Calculated properties

| Compound | Symmetry | Case | Functional | Remark | Result |
|---|---|---|---|---|---|
| amorphous Ga-Zn oxide (Ga:Zn = 2:1) | - | Zn atom (bonded to 5 O; to 4 O without the defect; 3.64 Å from the defect) at an O vacancy (charge 0; the missing O was bonded to 2 Ga and 1 Zn; nearest metals Zn at 1.3 Å, Ga at 1.6 Å, Ga at 2.8 Å, Ga at 3.2 Å and Ga at 3.5 Å) | HSE06 on r²SCAN geometries | such values missed their lab check; a learned potential made the glass; includes a lasting rearrangement of the glass | ⁶⁷Zn quadrupole coupling C_Q (eQV_zz/h) 20.3 MHz |
| uncoated RuO2(110) substrate | - | ordered monolayer of the alcohol C4H10O (R-OH → RO* + H*, R = butyl, H* on a surface anion), 3.4 molecules per nm², 2 per cell | rev-vdW-DF2 | this kind of calculation missed its lab check; r2SCAN+rVV10's magnetism here may be an artefact; such tilts were far too large; without spin, though the layer may be magnetic | tail tilt ⟨θ⟩ from the surface normal 58.5 degrees |
| amorphous oxide of Ga and Zn in the atomic ratio 1:2 | - | Zn atom (bonded to 5 O; 3.95 Å from the defect) at interstitial H (charge +1; as a hydroxyl; nearest metals Zn at 2.2 Å, Ga at 2.5 Å, Zn at 2.5 Å, Zn at 2.9 Å and Ga at 3.0 Å) | HSE06 on r²SCAN geometries | such values missed their lab check; a learned potential made the glass | ⁶⁷Zn quadrupole coupling C_Q (eQV_zz/h) -18.9 MHz |
| amorphous oxide of In and Zn in the atomic ratio 1:2 | - | O atom (bonded to 1 In and 3 Zn; 3.26 Å from the defect) at interstitial H (charge -1; as H on metal; nearest metals Zn at 1.7 Å, In at 2.0 Å, Zn at 2.7 Å, In at 2.8 Å and Zn at 2.9 Å) | DFT-r2SCAN | such values missed their lab check; a learned potential made the glass; usually not the lowest form at this charge; includes a lasting rearrangement of the glass | oxygen-17 quadrupolar coupling C_Q -2.61 MHz; electric field gradient asymmetry parameter 0.60 |
| HfF3-NHHf(OH)3 + H3PO4 reaction in water (Hf–N cleavage, cluster model of an oxidized Hf nitride surface) | - | 3 further explicit waters, etchant at 1 mol/L, a path on which the metal first binds the new group | r²SCAN-D4/SMD//B3LYP-D4 | this method missed its lab check; the metal has fewer neighbors than in many solids, so may react far more easily than its film; the metal may hold too few waters; ωB97M-V's barriers on metals are below measured ones; forms with a further bridge, which can be much lower, were left out | activation free energy at 25 °C (largest rise from the reactants or any earlier minimum) 60.8 kJ/mol; log₁₀(k_TST/s⁻¹) per bond (25 °C, [etchant] = 1 M) 2.1 |
| the gas-phase dissociative ionization e⁻ + nacnac → CH3NC(CH3)CHCCH3⁺ (rearranged) + NMe + 2 e⁻ | - | parent molecule: the neutral radical of the N,N'-dimethyl-2,4-pentanediiminato ligand | CCSD(T)//ωB97X-D3(BJ) | not checked against measurements | 0 K thermochemical threshold energy 9.29 eV |
| amorphous In-Ga oxide (In:Ga = 1:2) | - | 13 O atoms (those within 4 Å of the defect) at an O vacancy (charge 0; the missing O was bonded to 3 Ga; nearest metals Ga at 1.5 Å, Ga at 1.5 Å, Ga at 2.4 Å, Ga at 3.0 Å and Ga at 3.0 Å) | DFT-r2SCAN | not checked against measurements; a learned potential made the glass | site-averaged initial-state O 1s CLBE shift relative to the same sites without the defect 0.02 eV |
| rhombohedral YOF | - | Sr_Y center | DD-RSH-CAM | the host's gap may be too wide; this method missed its lab check | (+/2+) double donor level above the valence band 1.96 eV; (+/2+) double donor level below the conduction band 6.56 eV; (−/+) transition level above the valence band 2.58 eV; (−/+) transition level below the conduction band 5.95 eV |
| wurtzite GaN with Zn replacing Ga at the 180° domain wall on (21-30) | - | an IDB* with a kink every 2½ cells, whose step moves those kinks, charge -1, one defect per 87 Å² of wall | PBEsol on r²SCAN+rVV10 geometries | not checked against measurements | E_b of the pristine domain wall (same wall area) 1.095 eV |
| cubic Ta | Im-3m | kink in a ledge lying along [1-11] on the (110) surface plane, unreconstructed, from the vicinal (13 11 -4) surface with kinks 9.5 Å apart and terraces 9.6 Å wide, mean over the Ta atoms with 8 neighbours within 3.41 Å | DFT-PBEsol | - | outward relaxation perpendicular to the vicinal surface relative to the bulk-terminated position -0.22 Å; mean signed deviation of bond lengths from their bulk values -3.0 %; mean energy of the filled d states (E_F set to zero) -1.54 eV |
| SiO2 on biaxially strained Si0.75Ge0.25(110) (in-plane lattice constant of Si) | - | Si dangling bond (backed by three Si, a centre of the Pb family) near the interface, 0.7 Å into the Si0.75Ge0.25 from interface 2, total charge 0, reaction: Si-H + HF → Si-F + H2 | DFT-HSE06 | one path at one site in one model; an end point may not be fully relaxed; the path dips below its start; not checked against measurements | E_TS − E_IS 1.42 eV |
| reduced-density amorphous InGaZnO4 (ρ = 4.75 g cm⁻³) | - | O atom (of a hydroxyl; neighbours Ga at 1.87 Å (which has 4 O), In at 2.19 Å (6 O), In at 2.60 Å (5 O); H at 0.993 Å; 0.99 Å from the defect) at interstitial H (charge +1; as a hydroxyl; nearest metals Ga at 2.3 Å, Ga at 2.6 Å, In at 2.7 Å, Ga at 2.9 Å and Ga at 3.1 Å), 1 eV broadening, energy scale calibrated to ZnO's measured peak | r²SCAN with half a core hole | not checked against measurements; a learned potential made the glass; includes a lasting rearrangement of the glass | X-ray absorption cross-section σ at O K-edge peak 1 of 3 0.62 Mb; O K-edge XAS peak cross-section (peak 2 of 3) 0.93 Mb; absolute height of the 3rd of 3 oxygen K-edge absorption peaks 1.61 Mb |
| (111)-oriented bixbyite In2O3 with a hydroxylated surface (bridging OH: 3.4 nm⁻²) | - | band of the O-H stretch of weakly hydrogen-bonded OH bonded to three In (one mode per cell) at the reacting site after the step O-H* + HfCl4 → O-HfCl3* + HCl, 1.8 nm² cell | rev-vdW-DF2 | such values missed their lab check in r2SCAN+rVV10; noisy force constants; the product may have lower forms | harm. freq. 3502 cm^-1 |
| (110) surface of silicon with every outermost atom terminated by a single fluorine atom | - | etch step (*Si)(*SiF)SiF2 + H2O(g) → (*Si)SiF2(OH) + *SiHF (H2O breaking the Si-Si chain bond; once the site has reacted with 1 F2), 1.25 nm² cell | transition-state theory on rev-vdW-DF2//r²SCAN+rVV10 | r2SCAN+rVV10 missed its lab check on barriers | log10 of the elementary-step rate per free surface site in s⁻¹ from the gas at p = 1 Torr and T = 25 °C -15.7; log10 of the elementary-step rate per free surface site in s⁻¹ from the gas at p = 1 Torr and T = 250 °C -8.2; log10 of the elementary-step rate per free surface site in s⁻¹ from the gas at p = 1 Torr and T = 600 °C -4.1; log base 10 of the per-second reaction rate constant of the adsorbed species at 25 °C -12.2; log base 10 of the per-second reaction rate constant of the adsorbed species at 250 °C -2.0; log base 10 of the per-second reaction rate constant of the adsorbed species at 600 °C 3.4 |
| β-Ga2O3 | - | Li_Ga-Ti_Ga complex, charge +1, spin 1, on the Ga site with 4 O at a mean 1.84 Å and the Ga site with 6 O at a mean 2.00 Å, about C1 symmetry, nucleus: Ti with 6 O at 1.75 to 2.21 Å, part of the defect, 4.55 Å from the atom with the most spin | r²SCAN on HSE06 geometries | not checked against measurements; the sign means little, as η is near 1 | nuclear quadrupole coupling constant C_Q of ⁴⁷Ti 28.9 MHz |
| hydroxylated m-ZrO2(-111) at a bridging OH coverage of 4.5 nm⁻² | - | surface Zr atom (bonded to 6 O, and to C of the adsorbate; 1.6 Å below the adsorbate-free surface's top heavy atom) beside intact adsorbed pyrrole, coverage 0.75 per nm² | HSE06 ΔSCF on r²SCAN+rVV10 geometries | its lab check passed, but had no case like this; less sure for a transition metal in a compound | XPS chemical shift of Zr 3d5/2 from the substrate component -0.24 eV |
| (101) face of alpha-cristobalite SiO2 carrying 4.9 hydroxyls per square nanometre as single silanols | - | C atom (in CH6AlN2; bonded to 3 H and Al) of the adsorbed product of the step O-AlMe2* + N2H4 → O-AlMe(NHNH2)* + CH4 (earlier: AlMe3 monomer binds at O-H and loses Me as CH4), coverage 0.61 per nm² | HSE06 ΔSCF on r²SCAN+rVV10 geometries | its lab check passed, but had no case like this; the product may have lower forms | C 1s binding energy (referenced to the vacuum level of the adsorbate-free surface, calibrated to one measured line) 289.38 eV |
| HF/H3O⁺ etching of the Ge-H bond of the GeH(SiH3)2-H cluster (model for SiGe) in water | - | 3 further explicit waters, etchant at 1 mol/L, its parts already together, direct path with no adduct | ωB97M-V/SMD//B3LYP-D4 | this method missed its lab check | G_rel of the reactant complex (RC) at 25 °C, with the infinitely separated reactants set to zero 35.9 kJ/mol; relative Gibbs free energy of the TS for Ge–F formation, Ge–H cleavage and 3 H transfers at 25 °C (separated reactants = 0) 137.8 kJ/mol; G(product complex) − G(separated reactants) at 25 °C 17.5 kJ/mol |
| bare (001) surface of C54-TiSi2 | - | F atom (in F4Ta; bonded to Ta; one of 2 alike) of reacted TaF5 (split into F4Ta (on Si and Ti) and F (on Ti)), coverage 0.64 per nm² | r²SCAN ΔSCF on r²SCAN+rVV10 geometries | its lab check passed, but had no case like this; the thin slab distorts; the surface is metastable, as it has a lower form; other products may be lower | BE(F 1s) relative to the Fermi edge with single-line experimental calibration 684.57 eV |
| bare GaN(10-10) | - | ordered monolayer of the phosphonic acid C11H25O3P (R-PO(OH)2 → RPO3H* + H*, R = undecyl, H* on a surface anion) | optB88-vdW on rev-vdW-DF2 geometries | this kind of calculation missed its lab check; at one density or more, protons moved, so the layer isn't quite the equation's product | SAM packing density with the lowest energy per adsorbate (2.43 vs 3.04 vs 4.06) 3.04 molecules/nm² |
| initially clean Al(111) surface with Cl at a coverage of 7.3 × 10¹⁴ cm⁻² | - | recoil ejection of AlCl2 from the surface, kick along the outward normal to the group AlCl2 as a whole, which has 2 Al-Cl bonds to the surface and whose Al lies 2.07 Å below the highest atom, 0.83 nm² cell at 0 K | RPBE on r²SCAN geometries | the same calculation in r2SCAN missed its lab check on differences between elements' cohesive energies | unrelaxed removal energy of neutral AlCl2 (all atoms fixed) 3.37 eV |
| O2 molecule at an interstitial site in amorphous InGaZnO with an In:Ga:Zn ratio of 1:4:1 | - | at a site beside a void where it rests at charge 0 as a triplet O2 molecule, with O bonded to no metal, and O bonded to In at 2.50 Å | DD-PBE0 | a learned potential made the glass; not checked against measurements, and a related check on crystals missed; one site in one model | correlation energy U including structural relaxation 0.17 eV |
| product complex of the gas-phase protolysis Co(EtCp)2 + N2H4 → Co(NH2NH)(EtCp) + EtCpH | - | doublet; EtCpH: 1-ethylcyclopentadiene | ωB97X-D3(BJ) | - | r_Co–C (bond cleaved in the reaction) 3.79 Å; bond order (Mayer) of the Co–C bond broken on going from reactants to products 0.00; r_H–N (bond cleaved in the reaction) 2.50 Å; bond order (Mayer) of the H–N bond broken on going from reactants to products 0.00; d(Co–N) for the bond formed by the reaction 1.85 Å; Mayer bond index of the Co-N bond that the reaction creates 1.40 |
| gaseous In(vinyl)2 | - | name: divinylindium | G0W0@ωB97X-D3(BJ)//ωB97X-D3(BJ) | not checked against measurements | binding energy of occupied level 1, counted from the highest, with levels of like energy grouped 7.2 eV; binding energy of occupied level 2, counted from the highest, with levels of like energy grouped 9.2 eV; binding energy of occupied level 3, counted from the highest, with levels of like energy grouped 9.7 eV; binding energy of occupied level 4, counted from the highest, with levels of like energy grouped 10.1 eV; binding energy of occupied level 5, counted from the highest, with levels of like energy grouped 11.8 eV; binding energy of occupied level 6, counted from the highest, with levels of like energy grouped 12.4 eV |